DFT results

compound, symmetry, case, functional, remark, defect formation energy [eV]
monoclinic ScCuSnS3, "P2_1/m, No. 11", "neutral He in an interstitial position, 36-atom supercell, elemental reference states", PBEsol, -, 1.02
rhombohedral La8AsTe4S3, "R-3m, No. 166", "neutral missing La atom (next to 3 S and 3 Te), 32-atom supercell, elemental reference states", rev-vdW-DF2, doubtful: it includes the strain energy of another functional's geometry, 2.46
tetragonal ZrTiPd2Cu2Al2, "P-4m2, No. 115", "neutral Ti antisite on the Zr site, 32-atom supercell, elemental reference states", PBEsol, -, 0.27
ScPbIO6, P312, "neutral H interstitial, 27-atom cell, from the pure elements", r2SCAN, doubtful, -0.15
HfPt2NiSi4, Pm, "neutral Hf-on-Ni antisite, 32-atom cell, from the pure elements", MACE-MPA-0 (machine-learned potential), -, 0.22
monoclinic Sc5In2GaN8, "Cm, No. 8", "neutral missing N atom (site 6 of 8), 32-atom supercell, elemental reference states", HSE06, doubtful: it includes the strain energy of another functional's geometry, 2.98
orthorhombic HfTa3Si2, "Fmm2, No. 42", "neutral Hf antisite on the Ta site (next to 4 Hf, 4 Si and 7 Ta), 36-atom supercell, elemental reference states", r2SCAN, -, -0.24
orthorhombic Ba6Mg2In, "Fmmm, No. 69", "neutral missing Ba atom (next to 9 Ba, 1 In and 3 Mg), 27-atom supercell, elemental reference states", PBEsol, -, 1.48
tetragonal FePt4PdP, "P4/mmm, No. 123", "neutral missing Pd atom, 28-atom supercell, elemental reference states", PBEsol, not the ground state, 1.60
tetragonal SrMg8Ir4, "I4/mmm, No. 139", "neutral Mg self-interstitial, 52-atom supercell, elemental reference states", PBEsol, doubtful, 2.11
Sc2Co3Pt, R-3m, "neutral O interstitial, 24-atom cell, from the pure elements", HSE06, doubtful: it includes the strain energy of another functional's geometry, -1.39
tetragonal Ti2FeRh5B2, "P4/mbm, No. 127", "neutral missing Rh atom (4-fold site), 40-atom supercell, elemental reference states", PBEsol, -, 2.00
tetragonal Ca2Pt4GaSi3, "P-4m2, No. 115", "neutral missing Si atom (4-fold site), 40-atom supercell, elemental reference states", r2SCAN+SOC, doubtful: it includes the strain energy of another functional's geometry, 1.46
tetragonal La2Ag3Zn4In, "P-4m2, No. 115", "neutral La antisite on the Zn site (site 1 of 3), 30-atom supercell, elemental reference states", r2SCAN+D4+SOC, doubtful: it includes the strain energy of another functional's geometry, 0.85
YPt4GaAl2, R-3m, "neutral Y vacancy, 32-atom cell, from the pure elements", PBEsol, -, 5.44
YRh2Zn3, P6/mmm, "neutral Y vacancy, 36-atom cell, from the pure elements", PBEsol, -, 4.17